DFT results

compound	symmetry	theory	result
F$_{14}$H$_{2}$MgSb$_{2}$	Pnma	r2SCAN	m$_{e}$*[010] 0.95 m₀; electron effective mass along c 0.98 m₀; effective electron mass in the a direction 1.2 m₀
MgSb2Se4	Cmc21	r2SCAN+rVV10	effective electron mass in the a direction 0.18 m₀; m$_{e}$*[010] 0.65 m₀; electron effective mass along c 0.68 m₀
BaF$_{8}$Pd$_{2}$	C2/m	r2SCAN	effective mass of electrons at an angle of 2° to the crystallographic c axis 1.0 m₀; electron eff. mass (2° off the (100) normal) 28 m₀
InRuI6	C2	r2SCAN+rVV10	electron eff. mass (2° off the (100) normal) 2.1 m₀; effective mass of electrons at an angle of 2° to the crystallographic c axis 4.6 m₀; m$_{e}$*[010] 5.8 m₀